Relaxed structures from a DFT study of IrCl(CO)3 adsorbed on Si-terminated IrSi(011) (axes b < a < c) precovered with 7.6 Si per nm²

They can include metastable forms and reference structures, such as a clean host or a free molecule. Learned potentials proposed many of the starting structures, and made any amorphous part.

A slab (C3ClIr49O3Si60), relaxed in rev-vdW-DF2 with the first 48 atoms held:
116
Lattice="13.176 0 0 -5.5698 11.9409 0 0 0 25" pbc="T T F"
Si 6.923 2.416 6
Si -0.296 2.818 6
Si 2.237 5.401 6
Si 8.194 5.803 6
Si -2.449 8.386 6
Si 3.507 8.788 6
Si 6.04 11.371 6
Si -1.179 11.774 6
Ir 0.398 0.6 6.788
Ir 4.62 2.107 6.788
Ir 8.888 3.585 6.788
Ir -0.066 5.092 6.788
Ir 4.201 6.571 6.788
Ir 8.423 8.078 6.788
Ir -0.485 9.556 6.788
Ir 3.737 11.063 6.788
Ir 6.696 0.194 7.05
Ir 10.963 1.672 7.05
Ir 2.009 3.179 7.05
Ir 6.277 4.657 7.05
Ir -2.677 6.164 7.05
Ir 1.59 7.643 7.05
Ir 5.812 9.15 7.05
Ir -3.096 10.628 7.05
Si 2.703 0.961 7.837
Si 8.66 1.364 7.837
Si 11.193 3.947 7.837
Si 3.973 4.349 7.837
Si 6.506 6.932 7.837
Si -0.713 7.334 7.837
Si 1.82 9.917 7.837
Si 7.777 10.319 7.837
Si 12.434 0.724 8.916
Si 5.215 1.126 8.916
Si 7.747 3.709 8.916
Si 0.528 4.111 8.916
Si 3.061 6.694 8.916
Si 9.018 7.096 8.916
Si -1.625 9.68 8.916
Si 4.331 10.082 8.916
Ir 10.131 0.415 9.704
Ir 1.222 1.894 9.704
Ir 5.444 3.401 9.704
Ir 9.712 4.879 9.704
Ir 0.758 6.386 9.704
Ir 5.025 7.864 9.704
Ir -3.929 9.371 9.704
Ir 0.339 10.849 9.704
Ir 3.313 0.004 10.015
Ir 7.538 1.52 9.963
Ir 2.838 4.487 10.005
Ir 7.117 5.978 10.03
Ir -1.838 7.491 9.969
Ir 2.431 8.959 10.031
Ir 6.654 10.475 9.986
Ir -1.363 3.002 10.068
Si 9.521 2.654 10.715
Si -1.177 5.305 10.73
Si 4.841 5.631 10.705
Si 0.155 8.617 10.718
Si 2.634 11.256 10.741
Si -4.536 11.615 10.713
Si 3.508 2.293 10.758
Si 7.31 8.274 10.753
Si 6.046 2.516 11.834
Si 8.571 5.018 11.816
Si 1.344 5.467 11.838
Si 3.898 8.007 11.81
Si -3.338 8.452 11.826
Si -0.787 10.979 11.806
Si 5.165 11.453 11.832
Si 0.117 2.04 11.859
Ir 6.76 0.25 12.58
Ir -2.631 6.231 12.621
Ir 5.874 9.244 12.66
Ir 10.992 1.72 12.838
Ir 8.326 2.728 12.813
Ir 2.037 3.178 12.8
Ir 3.628 5.698 12.773
Ir -1.038 8.701 12.806
Ir -3.043 10.662 12.827
Ir 7.499 11.716 12.847
Ir 4.148 1.262 12.889
Ir -0.595 4.256 12.87
Ir 6.311 4.718 12.882
Ir 7.901 7.235 12.905
Ir 1.635 7.697 12.884
Ir 3.22 10.208 12.906
Si 1.872 0.929 13.604
Si 10.269 3.987 13.558
Si 5.581 6.969 13.568
Si 0.899 9.973 13.595
Si 4.411 3.502 13.732
Si -0.252 6.486 13.749
Si 8.219 9.47 13.71
Si 9.115 0.485 13.754
Si 5.44 0.185 14.672
Si 11.96 0.75 14.747
Si 9.183 6.176 14.684
Si 3.016 7.045 14.727
Si 4.474 9.118 14.688
Si 0.771 3.721 14.751
Si 7.574 4.002 14.799
Si -1.826 9.958 14.788
Si 7.476 1.489 15.036
Si -1.922 7.434 15.032
Si 6.524 10.295 15.125
Si 2.939 4.66 15.193
Cl 1.967 0.823 15.946
Ir -0.032 2.088 16.58
C 11.575 3.094 16.698
O 10.609 3.704 16.83
C 12.575 0.622 17.796
C 1.062 3.204 17.804
O 1.585 3.893 18.554
O 6.597 11.814 18.56

A slab (C3ClIr49O3Si60), relaxed in rev-vdW-DF2 with the first 48 atoms held:
116
Lattice="13.176 0 0 -5.5698 11.9409 0 0 0 25" pbc="T T F"
Si 6.923 2.416 6
Si -0.296 2.818 6
Si 2.237 5.401 6
Si 8.194 5.803 6
Si -2.449 8.386 6
Si 3.507 8.788 6
Si 6.04 11.371 6
Si -1.179 11.774 6
Ir 0.398 0.6 6.788
Ir 4.62 2.107 6.788
Ir 8.888 3.585 6.788
Ir -0.066 5.092 6.788
Ir 4.201 6.571 6.788
Ir 8.423 8.078 6.788
Ir -0.485 9.556 6.788
Ir 3.737 11.063 6.788
Ir 6.696 0.194 7.05
Ir 10.963 1.672 7.05
Ir 2.009 3.179 7.05
Ir 6.277 4.657 7.05
Ir -2.677 6.164 7.05
Ir 1.59 7.643 7.05
Ir 5.812 9.15 7.05
Ir -3.096 10.628 7.05
Si 2.703 0.961 7.837
Si 8.66 1.364 7.837
Si 11.193 3.947 7.837
Si 3.973 4.349 7.837
Si 6.506 6.932 7.837
Si -0.713 7.334 7.837
Si 1.82 9.917 7.837
Si 7.777 10.319 7.837
Si 12.434 0.724 8.916
Si 5.215 1.126 8.916
Si 7.747 3.709 8.916
Si 0.528 4.111 8.916
Si 3.061 6.694 8.916
Si 9.018 7.096 8.916
Si -1.625 9.68 8.916
Si 4.331 10.082 8.916
Ir 10.131 0.415 9.704
Ir 1.222 1.894 9.704
Ir 5.444 3.401 9.704
Ir 9.712 4.879 9.704
Ir 0.758 6.386 9.704
Ir 5.025 7.864 9.704
Ir -3.929 9.371 9.704
Ir 0.339 10.849 9.704
Ir -1.84 7.489 9.939
Ir 7.524 1.51 9.956
Ir -1.378 2.97 10.007
Ir 2.838 4.502 9.954
Ir 7.1 5.968 10.031
Ir 2.428 8.95 10.016
Ir 6.647 10.473 9.956
Ir -2.261 11.938 10.071
Si 3.503 2.307 10.726
Si 9.523 2.622 10.688
Si -1.138 5.262 10.688
Si 4.815 5.629 10.705
Si 7.308 8.276 10.711
Si 0.166 8.605 10.671
Si 2.634 11.246 10.733
Si -4.545 11.591 10.742
Si 0.057 1.975 11.816
Si 5.989 2.441 11.826
Si 8.463 4.93 11.767
Si 3.81 7.956 11.808
Si -3.39 8.445 11.825
Si 5.124 11.416 11.838
Si 1.281 5.476 11.866
Si -0.837 10.918 11.858
Ir -2.695 6.115 12.349
Ir 6.701 0.172 12.55
Ir 5.82 9.157 12.542
Ir 2.028 3.205 12.562
Ir -1.119 8.618 12.657
Ir 10.952 1.677 12.848
Ir 8.281 2.705 12.751
Ir 3.579 5.691 12.771
Ir 7.862 7.162 12.834
Ir 7.418 11.654 12.834
Ir 4.05 1.194 12.867
Ir -0.622 4.201 12.871
Ir 6.244 4.67 12.882
Ir 1.54 7.664 12.911
Ir 3.169 10.155 12.886
Ir -3.097 10.598 12.974
Si 10.248 3.959 13.509
Si 1.758 0.962 13.632
Si 5.537 6.943 13.564
Si 9.025 0.468 13.701
Si 4.366 3.437 13.725
Si -0.498 6.476 13.762
Si 8.182 9.363 13.771
Si 0.858 9.893 13.76
Si 9.288 6.099 14.508
Si 5.535 0.531 14.63
Si 0.682 3.139 14.64
Si 4.474 9.091 14.637
Si 7.686 4.126 14.717
Si -1.869 9.521 14.743
Si 12.146 0.98 14.819
Si 2.837 6.913 14.769
Si 7.554 1.722 15.034
Si 2.722 4.413 15.008
Si 6.506 10.378 14.975
Si -2.062 7.218 15.491
Ir 0.007 10.472 16.1
C 0.511 8.729 16.828
C 1.711 11.076 16.856
O 1.036 7.826 17.306
C -1.344 11.227 17.277
O 2.692 11.251 17.426
Cl -2.049 6.991 17.598
O -2.192 11.683 17.904

A slab (C3ClIr49O3Si60), relaxed in rev-vdW-DF2 with the first 48 atoms held:
116
Lattice="13.176 0 0 -5.5698 11.9409 0 0 0 25" pbc="T T F"
Si 6.923 2.416 6
Si -0.296 2.818 6
Si 2.237 5.401 6
Si 8.194 5.803 6
Si -2.449 8.386 6
Si 3.507 8.788 6
Si 6.04 11.371 6
Si -1.179 11.774 6
Ir 0.398 0.6 6.788
Ir 4.62 2.107 6.788
Ir 8.888 3.585 6.788
Ir -0.066 5.092 6.788
Ir 4.201 6.571 6.788
Ir 8.423 8.078 6.788
Ir -0.485 9.556 6.788
Ir 3.737 11.063 6.788
Ir 6.696 0.194 7.05
Ir 10.963 1.672 7.05
Ir 2.009 3.179 7.05
Ir 6.277 4.657 7.05
Ir -2.677 6.164 7.05
Ir 1.59 7.643 7.05
Ir 5.812 9.15 7.05
Ir -3.096 10.628 7.05
Si 2.703 0.961 7.837
Si 8.66 1.364 7.837
Si 11.193 3.947 7.837
Si 3.973 4.349 7.837
Si 6.506 6.932 7.837
Si -0.713 7.334 7.837
Si 1.82 9.917 7.837
Si 7.777 10.319 7.837
Si 12.434 0.724 8.916
Si 5.215 1.126 8.916
Si 7.747 3.709 8.916
Si 0.528 4.111 8.916
Si 3.061 6.694 8.916
Si 9.018 7.096 8.916
Si -1.625 9.68 8.916
Si 4.331 10.082 8.916
Ir 10.131 0.415 9.704
Ir 1.222 1.894 9.704
Ir 5.444 3.401 9.704
Ir 9.712 4.879 9.704
Ir 0.758 6.386 9.704
Ir 5.025 7.864 9.704
Ir -3.929 9.371 9.704
Ir 0.339 10.849 9.704
Ir 7.525 1.515 9.987
Ir -1.379 2.982 10.034
Ir 2.844 4.491 9.956
Ir 7.114 5.97 10.023
Ir -1.838 7.49 9.958
Ir 2.434 8.969 10.045
Ir 6.644 10.463 9.97
Ir -2.254 11.939 10.024
Si 3.516 2.297 10.726
Si 9.522 2.643 10.716
Si -1.174 5.283 10.725
Si 4.836 5.632 10.701
Si 7.32 8.261 10.742
Si 0.138 8.631 10.714
Si 2.613 11.276 10.702
Si -4.533 11.594 10.701
Si 0.052 1.989 11.801
Si 6.021 2.454 11.843
Si 8.552 4.979 11.808
Si 1.334 5.423 11.81
Si 3.91 7.945 11.848
Si -3.335 8.456 11.837
Si -0.798 10.967 11.836
Si 5.14 11.425 11.824
Ir 2.032 3.216 12.587
Ir -2.627 6.199 12.552
Ir 5.851 9.135 12.648
Ir 6.717 0.204 12.725
Ir 8.308 2.701 12.79
Ir 3.652 5.686 12.769
Ir 1.59 7.639 12.751
Ir -1.032 8.698 12.84
Ir 3.201 10.171 12.77
Ir 7.416 11.656 12.768
Ir 4.068 1.242 12.871
Ir 10.977 1.693 12.894
Ir -0.614 4.194 12.88
Ir 6.302 4.68 12.871
Ir 7.915 7.18 12.88
Ir -3.089 10.653 12.856
Si 1.759 0.969 13.565
Si 10.247 3.976 13.595
Si 9.081 0.462 13.723
Si 4.392 3.47 13.698
Si -0.289 6.431 13.712
Si 5.651 6.888 13.729
Si 8.181 9.429 13.705
Si 0.977 9.845 13.662
Si 4.535 9.534 14.618
Si 5.273 0.27 14.713
Si 12.33 1.016 14.747
Si 0.677 3.122 14.651
Si 9.236 6.144 14.653
Si 2.67 6.823 14.67
Si 7.563 3.961 14.78
Si -1.835 9.977 14.782
Si 2.709 4.365 15.025
Si -1.897 7.449 15.043
Si 7.446 1.416 15.064
Si 6.668 10.524 15.125
O 5.31 7.104 15.404
C 4.118 7.913 15.486
Cl 1.414 9.69 16.077
Ir 2.658 7.764 16.975
C 3.694 6.485 17.815
C 1.128 7.488 18.107
O 4.344 5.697 18.348
O 0.226 7.257 18.785

A slab (C3ClIr49O3Si60), relaxed in rev-vdW-DF2 with the first 48 atoms held:
116
Lattice="13.176 0 0 -5.5698 11.9409 0 0 0 25" pbc="T T F"
Si 6.923 2.416 6
Si -0.296 2.818 6
Si 2.237 5.401 6
Si 8.194 5.803 6
Si -2.449 8.386 6
Si 3.507 8.788 6
Si 6.04 11.371 6
Si -1.179 11.774 6
Ir 0.398 0.6 6.788
Ir 4.62 2.107 6.788
Ir 8.888 3.585 6.788
Ir -0.066 5.092 6.788
Ir 4.201 6.571 6.788
Ir 8.423 8.078 6.788
Ir -0.485 9.556 6.788
Ir 3.737 11.063 6.788
Ir 6.696 0.194 7.05
Ir 10.963 1.672 7.05
Ir 2.009 3.179 7.05
Ir 6.277 4.657 7.05
Ir -2.677 6.164 7.05
Ir 1.59 7.643 7.05
Ir 5.812 9.15 7.05
Ir -3.096 10.628 7.05
Si 2.703 0.961 7.837
Si 8.66 1.364 7.837
Si 11.193 3.947 7.837
Si 3.973 4.349 7.837
Si 6.506 6.932 7.837
Si -0.713 7.334 7.837
Si 1.82 9.917 7.837
Si 7.777 10.319 7.837
Si 12.434 0.724 8.916
Si 5.215 1.126 8.916
Si 7.747 3.709 8.916
Si 0.528 4.111 8.916
Si 3.061 6.694 8.916
Si 9.018 7.096 8.916
Si -1.625 9.68 8.916
Si 4.331 10.082 8.916
Ir 10.131 0.415 9.704
Ir 1.222 1.894 9.704
Ir 5.444 3.401 9.704
Ir 9.712 4.879 9.704
Ir 0.758 6.386 9.704
Ir 5.025 7.864 9.704
Ir -3.929 9.371 9.704
Ir 0.339 10.849 9.704
Ir 7.525 1.516 9.989
Ir -1.381 2.982 10.037
Ir 2.848 4.496 9.963
Ir 7.109 5.966 10.025
Ir -1.837 7.492 9.957
Ir 2.438 8.97 10.045
Ir 6.646 10.466 9.972
Ir -2.249 11.94 10.022
Si 3.52 2.297 10.721
Si 9.518 2.646 10.722
Si -1.179 5.288 10.718
Si 4.83 5.63 10.729
Si 7.326 8.258 10.737
Si 0.139 8.63 10.723
Si 2.61 11.279 10.708
Si -4.525 11.592 10.691
Si 0.048 1.985 11.792
Si 6.026 2.466 11.845
Si 8.547 4.987 11.811
Si 1.336 5.417 11.805
Si -3.323 8.457 11.838
Si -0.784 10.969 11.845
Si 5.139 11.431 11.815
Si 3.906 7.944 11.857
Ir 2.029 3.21 12.583
Ir -2.627 6.205 12.553
Ir 5.856 9.137 12.624
Ir 6.726 0.204 12.745
Ir 1.587 7.644 12.718
Ir 7.415 11.655 12.748
Ir 8.303 2.713 12.798
Ir 3.64 5.708 12.826
Ir 3.223 10.173 12.757
Ir -3.08 10.657 12.842
Ir 4.074 1.248 12.864
Ir 10.97 1.695 12.889
Ir -0.623 4.187 12.855
Ir 6.296 4.699 12.897
Ir 7.92 7.192 12.889
Ir -1.013 8.702 12.868
Si 1.763 0.961 13.549
Si 10.244 3.982 13.596
Si 9.085 0.466 13.733
Si 4.389 3.475 13.689
Si -0.286 6.412 13.731
Si 5.631 6.934 13.694
Si 8.18 9.446 13.688
Si 1.016 9.841 13.68
Si 0.624 3.082 14.629
Si 4.643 9.697 14.616
Si 5.27 0.294 14.716
Si 12.353 1.039 14.72
Si 9.239 6.14 14.656
Si 2.326 6.619 14.723
Si 7.567 3.968 14.794
Si -1.836 10.002 14.783
Si 2.647 4.251 15.017
Si -1.905 7.462 15.041
Si 7.449 1.419 15.081
Si 6.761 10.622 15.178
O 5.292 7.205 15.382
C 4.33 8.134 15.649
Cl 1.498 9.813 15.987
Ir 2.721 7.754 16.767
C 3.683 6.518 17.749
C 1.09 7.495 17.807
O 4.281 5.7 18.304
O 0.134 7.322 18.428
